- rutile SnO2 in P42/mnm, Sc on Sn's site, charge +1, spin 1, about C2v symmetry, nucleus: Sn with 6 O at 2.04 to 2.09 Å, 4.81 Å from the atom with the most spin, mean of 4 alike: HSE06 (remark: the isotropic part lacks core polarization) smallest-magnitude principal value of the ¹¹⁹Sn hyperfine tensor 7.37 MHz, A(¹¹⁹Sn) principal value (middle in magnitude) 8.50 MHz, principal ¹¹⁹Sn hyperfine coupling constant of largest magnitude 8.61 MHz
- C in Fd-3m, N on C's site next to Sn on C's site, charge 0, spin 1/2, about Cs symmetry, nucleus: Sn with 1 N at 1.85 Å and 3 C at 1.88 to 1.92 Å, part of the defect, 2.61 Å from the atom with the most spin: HSE06 (remark: the isotropic part lacks core polarization) smallest-magnitude principal value of the ¹¹⁹Sn hyperfine tensor 65.9 MHz, A(¹¹⁹Sn) principal value (middle in magnitude) 77.5 MHz, principal ¹¹⁹Sn hyperfine coupling constant of largest magnitude 95.2 MHz
- wurtzite OZn, copper-on-zinc substitution next to a tin-on-zinc substitution, charge +2, spin 1/2, about C1 symmetry, nucleus: Sn with 4 O at 1.95 to 1.96 Å, part of the defect, 3.49 Å from the atom with the most spin: HSE06 (remark: rough, as it's sensitive to the k-mesh; the isotropic part lacks core polarization) smallest-magnitude principal value of the ¹¹⁹Sn hyperfine tensor 4.88 MHz, A(¹¹⁹Sn) principal value (middle in magnitude) 6.74 MHz, principal ¹¹⁹Sn hyperfine coupling constant of largest magnitude 7.40 MHz